First-principles data

Within RPBE//rev-vdW-DF2, the surface reaction Al(CH<sub>3</sub>)<sub>3</sub>_ads → Al(CH<sub>3</sub>)<sub>2</sub>_ads + CH<sub>3</sub>_ads over Mo(111) is found to have an activation energy (E<sub>a</sub>) relative to the adsorbed reactant state of 0.52 eV and an apparent activation energy relative to the gas-phase reactant of -1.35 eV.

a free-standing (011) film of 8 cation layers cut from polar orthorhombic (Pca21) HfO2 (polar axis c, with 1 × (Cl⁻ added on the positive face and H⁺ added on the negative face) per 37 Å² cell) was studied in r2SCAN+rVV10 (remark: the same calculation in HSE06 missed its lab check; sensitive to the arrangement of H; the k-mesh can miss a band edge), where its depth of the bulk valence band maximum below the vacuum level of the positive polar face equals 8.90 eV and its IE from the bulk valence band edge (P⁻ face) equals 6.18 eV.